Relaxed structures from a DFT study of the aqueous cleavage of the Ge-O bond of Ge(OH)F2-OGe(OH)3 (a cluster model of GeO2) by HCl; 3 further explicit waters, its parts already together

They can include metastable forms and fragments. Learned potentials proposed many of the starting structures.

The products' complex (1 Cl, 2 F, 2 Ge, 11 H and 8 O atoms, singlet), relaxed in B3LYP-D4 in a continuum of water:
24
pbc="F F F"
O -1.201 2.322 -0.165
Ge -0.166 2.04 1.26
O 1.106 0.843 0.988
O 0.584 3.603 1.623
O -1.214 1.382 2.528
Ge 0.272 -2.81 -0.41
O 0.042 -1.342 -1.669
F 0.369 -4.243 0.708
F -1.214 -3.472 -1.115
Cl 2.186 -3.287 -1.339
O -2.114 0.035 -1.4
O 0.126 -1.654 0.95
O 1.868 0.493 -1.62
H -0.778 2.881 -0.838
H 0.75 -0.088 0.997
H 1.254 3.542 2.325
H 0.796 -0.655 -1.684
H -1.975 1.954 2.724
H -2.748 -0.391 -0.803
H -0.832 -0.818 -1.551
H -1.843 0.868 -0.944
H 0.198 -2.11 1.805
H 1.757 0.744 -0.672
H 2.777 0.164 -1.7

An intermediate (1 Cl, 2 F, 2 Ge, 11 H and 8 O atoms, singlet), relaxed in B3LYP-D4 in a continuum of water:
24
pbc="F F F"
O -0.397 -1.467 -3.085
Ge 0.189 -1.1 -1.468
O 1.8 -0.387 -1.506
O 0.059 -2.612 -0.578
O -0.937 0.068 -0.622
Ge -1.079 1.997 -0.906
O -0.098 2.22 0.571
F -1.07 3.766 -1.309
F -0.348 1.643 -2.488
Cl -3.248 1.89 -0.784
O 0.763 -1.786 1.956
O -1.696 -0.714 1.636
O 1.985 0.498 1.066
H -0.355 -0.703 -3.685
H 2.031 -0.038 -0.606
H 0.349 -2.48 0.36
H 0.061 3.164 0.742
H 1.186 -2.253 2.692
H -2.376 -1.403 1.567
H 1.316 -0.988 1.765
H -0.874 -1.178 1.937
H -1.294 -0.267 0.313
H 1.28 1.184 0.975
H 2.752 0.945 1.456

An intermediate (1 Cl, 2 F, 2 Ge, 11 H and 8 O atoms, singlet), relaxed in B3LYP-D4 in a continuum of water:
24
pbc="F F F"
O -2.513 1.511 1.667
Ge -1.78 1.174 0.085
O -2.778 1.884 -1.185
O -1.786 -0.548 -0.345
O -0.132 1.838 -0.021
Ge 1.255 1.302 0.96
O 1.75 -0.485 0.751
F 0.163 0.695 2.323
F 2.451 1.692 -0.346
Cl 2.25 2.661 2.348
O 2.219 -1.262 -1.554
O -0.243 -1.14 -2.59
O -0.224 -2.111 1.331
H -1.851 1.355 2.366
H -2.879 2.846 -1.093
H -1.296 -1.114 0.3
H 2.008 -0.783 -0.249
H -0.832 -0.901 -1.836
H 1.327 -1.195 -2.005
H 1.04 -1.131 1.071
H 2.808 -0.663 -2.04
H -0.359 -0.426 -3.235
H -0.498 -2.171 2.261
H -0.1 -3.028 1.035
